Computed values

Calculations on TiRuTe in F-43m, no. 216 with GGA-PBEsol yield a calculated smallest direct gap of 1.270 eV.

Calculations on CdAsSe<sub>3</sub> in R-3, no. 148 with HSE06+D3(BJ) yield a calculated smallest direct gap of 2.010 eV and a hole mass (harmonic mean over directions) of 0.612 m_e.

With DD-r²SCANH, we obtain for MgZnCd<sub>2</sub>Te<sub>4</sub> in Cm, no. 8 (+3% biaxial strain in (010), no Poisson relaxation) a calculated smallest direct gap of 1.986 eV.

With TASK, we obtain for fergusonite lutetium tantalate in C2/c, no. 15 a calculated smallest direct gap of 5.251 eV.